PBEsol ΔSCF on r²SCAN+rVV10 geometries gives a surface Hf atom (bonded to 6 O, and to F of the adsorbate; 1.4 Å below the adsorbate-free surface's top heavy atom) beside intact adsorbed XeF2 on clean monoclinic HfO₂(1̄11) surface (at a coverage of 0.76/nm²) (remark: its lab check passed, but had no case like this; its calibration, in a metal, may not carry over; at best metastable, as a reacted form is lower; less sure for a transition metal in a compound) a BE(Hf 4f7/2) relative to E_vac of the surface prior to adsorption (single-line experimental calibration) of 21.41 eV.
PBEsol ΔSCF on r²SCAN+rVV10 geometries gives a Hf atom (bonded to 4 F, and to 2 O of the surface) of intact adsorbed HfF4 on TMS-silylated amorphous SiO₂ with 2.1 O-SiMe3 and 2.1 OH per nm² (at a coverage of 0.69/nm²) (remark: its lab check passed, but had no case like this; one small patch, and a learned potential made the glass; the surface is metastable, as it has a lower form; its calibration, in a metal, may not carry over; less sure for a transition metal in a compound) a BE(Hf 4f7/2) relative to E_vac of the surface prior to adsorption (single-line experimental calibration) of 22.10 eV.
PBEsol ΔSCF on r²SCAN+rVV10 geometries predicts that a Hf atom (in C7H12HfNO; bonded to N, O and 5 C, and to 2 O of the surface) of the adsorbed product of the step O-Hf(C5H5)(NMe2)2* + H2O → O-Hf(C5H5)(NMe2)(OH)* + HNMe2 (earlier: HfCp(NMe2)3 binds at O-H and loses NMe2 as HNMe2) on amorphous Ta₂O₅ bearing 4.7 OH groups per square nanometer (at a coverage of 0.79/nm²) (remark: its lab check passed, but had no case like this; one small patch, and a learned potential made the glass; the surface is metastable, as it has a lower form; its calibration, in a metal, may not carry over; the product may have lower forms; less sure for a transition metal in a compound) has a BE(Hf 4f7/2) relative to E_vac of the surface prior to adsorption (single-line experimental calibration) of 20.77 eV.
r²SCAN ΔSCF on r²SCAN+rVV10 geometries predicts that a Hf atom (in a molecule with no bond to the surface; bonded to 4 N) of intact adsorbed Hf(NEt2)4 on hydroxylated α-Al2O3(0001), with 15.3 bridging OH per nm² (coverage 0.73 per nm²) (remark: its lab check passed, but had no case like this; its calibration, in a metal, may not carry over; less sure for a transition metal in a compound) has a BE(Hf 4f7/2) relative to E_vac of the surface prior to adsorption (single-line experimental calibration) of 19.58 eV.
r²SCAN ΔSCF on r²SCAN+rVV10 geometries predicts that a Hf atom (bonded to 4 N, and to 2 N of the surface) of intact adsorbed Hf(NEtMe)4 on AlN(101̄0) (clean surface) (at a coverage of 0.59/nm²) (remark: its lab check passed, but had no case like this; partly dissociated, with a bond stretched by over 18%; its calibration, in a metal, may not carry over; at best metastable, as a reacted form is lower; less sure for a transition metal in a compound) has a BE(Hf 4f7/2) relative to E_vac of the surface prior to adsorption (single-line experimental calibration) of 21.67 eV.
r²SCAN ΔSCF on r²SCAN+rVV10 geometries predicts that a Hf atom (bonded to 4 F, and to 3 O of the surface) of intact adsorbed HfF4 on hydroxylated (001) face of anatase-phase TiO₂ bearing 4.7 terminal OH groups per square nanometer (at a coverage of 0.78/nm²) (remark: its lab check passed, but had no case like this; the real surface's full reconstruction is left out; its calibration, in a metal, may not carry over; less sure for a transition metal in a compound) has a BE(Hf 4f7/2) relative to E_vac of the surface prior to adsorption (single-line experimental calibration) of 22.82 eV.
PBEsol ΔSCF on r²SCAN+rVV10 geometries predicts that a Hf atom (in Cl3Hf; bonded to 3 Cl, and to 3 O of the surface) of reacted HfCl4 (split into Cl3Hf (on In and O) and Cl (on In)) on hydroxylated cubic bixbyite In₂O₃(111) (3.4 bridging OH/nm²) (at a coverage of 0.56/nm²) (remark: its lab check passed, but had no case like this; its calibration, in a metal, may not carry over; other products may be lower; less sure for a transition metal in a compound) has a BE(Hf 4f7/2) relative to E_vac of the surface prior to adsorption (single-line experimental calibration) of 20.71 eV.
HSE06 ΔSCF on r²SCAN+rVV10 geometries predicts that a Hf atom (in C9H17HfN2; bonded to 2 N and 5 C, and to F of the surface) of reacted HfCp(NMe2)3 (split into C9H17FHfN2 (with F from the slab, with no bond to the surface) and C2H6N (on Si)) on F–Si(100)(2×1) with one Si–F bond per dimer atom (at a coverage of 0.85/nm²) (remark: its lab check passed, but had no case like this; its calibration, in a metal, may not carry over; other products may be lower; less sure for a transition metal in a compound) has a BE(Hf 4f7/2) relative to E_vac of the surface prior to adsorption (single-line experimental calibration) of 21.45 eV.
r²SCAN ΔSCF on r²SCAN+rVV10 geometries predicts that a Hf atom (bonded to 4 N, and to 2 Ge of the surface) of intact adsorbed Hf(NMe2)4 on clean, dimerized Si₀.₅Ge₀.₅(100) with p(2x2) dimer buckling (at a coverage of 0.82/nm²) (remark: its lab check passed, but had no case like this; one random arrangement of the alloy; its calibration, in a metal, may not carry over; a bond of the surface opens; less sure, as electrons probably drifted into a level that the hole pulls down; less sure for a transition metal in a compound) has a BE(Hf 4f7/2) relative to E_vac of the surface prior to adsorption (single-line experimental calibration) of 20.85 eV.
HSE06 ΔSCF on r²SCAN+rVV10 geometries gives a Hf atom (in C8H25HfN4; bonded to 4 N, and to 2 O of the surface) of reacted Hf(NMe2)4 (turned into C8H26HfN4O (with H2O from the slab, on Ge and O)) on Ge(100)-(2×1), with one OH and one H on each dimer, and every OH on the same side of the row (coverage 0.78 per nm²) (remark: its lab check passed, but had no case like this; its calibration, in a metal, may not carry over; other products may be lower; less sure for a transition metal in a compound) a BE(Hf 4f7/2) relative to E_vac of the surface prior to adsorption (single-line experimental calibration) of 19.96 eV.